Simulation summary

When Al substituting for Ga in LaPdGa (P31m) (1 in 9) is calculated with r2SCAN, the a-axis length is 7.292 angstrom, the lattice constant c is 4.242 angstrom, the average distance from the dopant site to its 6 nearest neighbors is 2.774 angstrom and the relative change in volume per atom is 0.168 %. We ran HSE06 on Cd1 K2 S4 Sn1 (C2) and found that its a-axis length is 9.595 angstrom, its cell parameter along the b axis is 9.203 angstrom and its lattice constant c is 7.147 angstrom. When In substituting for Hg in Cd3HgTe4 (Amm2) (1 in 4) is calculated with r2SCAN, the a-axis length is 4.688 angstrom, the cell parameter along the b axis is 9.305 angstrom, the lattice constant c is 13.10 angstrom, the average distance from the dopant site to its 4 nearest neighbors is 2.906 angstrom and the relative change in volume per atom is 1.079 %. We ran PBEsol on CoCuIn (Cmcm) and found that its a-axis length is 4.031 angstrom, its cell parameter along the b axis is 8.492 angstrom and its lattice constant c is 4.984 angstrom. When antimony-site tellurium (site 1 of 4) in Al6 As1 N1 Sb4 (C2) (6.25% Te-doped) is calculated with r2SCAN, the a-axis length is 5.781 angstrom, the cell parameter along the b axis is 17.19 angstrom, the lattice constant c is 5.801 angstrom, the average distance from the dopant site to its 4 nearest neighbors is 2.682 angstrom and the relative change in volume per atom is 0.234 %. When zinc-site indium (next to 4 Te) in ordered Hg0.5Zn0.5Se0.5Te0.5 (P-4m2) (1 out of 8) is calculated with r2SCAN, the a-axis length is 4.357 angstrom, the lattice constant c is 12.44 angstrom, the average distance from the dopant site to its 4 nearest neighbors is 2.813 angstrom and the relative change in volume per atom is 2.548 %. When NbVO5 (P21/m) is calculated with HSE06, the a-axis length is 4.079 angstrom, the cell parameter along the b axis is 3.691 angstrom, the lattice constant c is 12.20 angstrom, the density is 4.050 g cm⁻³, the avg. NN distance rNN is 1.747 angstrom and the ∠(a, c) of the conventional cell is 90.55 °. When titanium-site vanadium (8-fold site) in Ge3 Ti5 (P63/mcm) (1 out of 20) is calculated with r2SCAN, the a-axis length is 7.532 angstrom, the lattice constant c is 5.176 angstrom, the average distance from the dopant site to its 8 nearest neighbors is 2.616 angstrom and the relative change in volume per atom is -0.808 %. We ran r2SCAN on zirconium-site platinum in O7 V2 Zr1 (Pa-3) (1 out of 4) and found that its a-axis length is 8.822 angstrom, its average distance from the dopant site to its 6 nearest neighbors is 1.957 angstrom and its relative change in volume per atom is -3.066 %. When molybdenum-site niobium in C1 Mo2 (P-31m) (1 out of 18) is calculated with PBEsol, the a-axis length is 5.192 angstrom, the lattice constant c is 4.742 angstrom, the average distance from the dopant site to its 3 nearest neighbors is 2.138 angstrom and the relative change in volume per atom is 0.602 %. When F2 Mg1 Mn2 O8 P2 (P-1) is calculated with HSE06, the a-axis length is 5.074 angstrom, the cell parameter along the b axis is 5.329 angstrom and the lattice constant c is 7.233 angstrom. When sulfur-site carbon (site 1 of 3) in S3 Zr1 (P21/m) (1 out of 24) is calculated with r2SCAN+rVV10, the a-axis length is 5.122 angstrom, the cell parameter along the b axis is 3.673 angstrom, the lattice constant c is 8.990 angstrom, the average distance from the dopant atom to the nearest neighboring atom is 1.681 angstrom and the relative change in volume per atom is 0.196 %. We ran r2SCAN on gallium-site silicon (site 2 of 3) in Al3 Cu1 Ga4 La2 (C222) (1 out of 12) and found that its a-axis length is 6.146 angstrom, its cell parameter along the b axis is 6.174 angstrom, its lattice constant c is 10.47 angstrom, its average distance from the dopant site to its 4 nearest neighbors is 2.558 angstrom and its relative change in volume per atom is -0.201 %. We ran r2SCAN on Br substituting for Te (next to 3 Hf) in a sheet of Hf2TiSe2Te4 (1 in 12) and found that its a-axis length is 3.846 angstrom, its cell parameter along the b axis is 20.01 angstrom, its distance between the outermost atomic planes is 3.632 angstrom, its average distance from the dopant site to its 3 nearest neighbors is 2.846 angstrom and its ΔA_atom/A_atom is -0.440 %. When Ta3NbC2N2 (P3m1) is calculated with r2SCAN, the a-axis length is 3.260 angstrom and the lattice constant c is 11.77 angstrom. When arsenic-site tin in As1 Sb3 Se6 (P21/m) (1 out of 4) is calculated with r2SCAN+D3(BJ), the a-axis length is 11.82 angstrom, the cell parameter along the b axis is 3.927 angstrom, the lattice constant c is 12.54 angstrom, the average distance from the dopant site to its 3 nearest neighbors is 2.848 angstrom and the relative change in volume per atom is 0.251 %.